1. PdAg2Se (Cmcm), (130) surface: RPBE work function 4.52 eV